Calculated properties

According to r²SCAN+SOC, the (010) MoZrSi surface (Pnma) (slab thickness = 5.2 Å) has a DOS within ~0.2 eV of EF of 0.890 states/eV per atom. At the r2SCAN level, the (11-20) Sn2In2AuSb surface (R-3m) (slab thickness = 8.1 Å) shows an E_vac − EF of 4.38 eV. At the HISS level, the (001) Ag2SrTe2 surface (C2/c) (slab thickness = 6.8 Å) shows a VBM depth below vacuum of 5.24 eV. At the BEEF-vdW level, a substitutional Ir impurity at the W site in triclinic WCuO4 (1 in every 4 substituted) (remark: not the ground state; doubtful: the moment doesn't fit the electron count, so bands are partly filled on this k-mesh) shows a net μ_spin per cell of 2.58 μ_B and a maximum local spin moment of 0.581 μ_B. At the vdW-DF-cx level, a substitutional Pb impurity at the Ti site in VTi2O5 (C2/c) (1 in every 8 substituted) (remark: doubtful: it includes the strain energy of another functional's geometry) shows a substitutional energy of 5.60 eV. According to r2SCAN, the (10-10) Cu2AuY3Mg3 surface (P-62m) (slab thickness = 6.4 Å) has a calculated bandgap of 0.00 eV. At the PET-OMat-S (machine-learned potential) level, a neutral Al vacancy (12-fold site) in CoAl3 (P-3m1) (36-atom cell, Al-rich) shows a defect formation enthalpy ΔHf of 0.65 eV. At the PBEsol level, Cu8AuNi2 (C2/m) (remark: without LO-TO splitting) shows a highest Γ-point phonon frequency of 252 cm-1.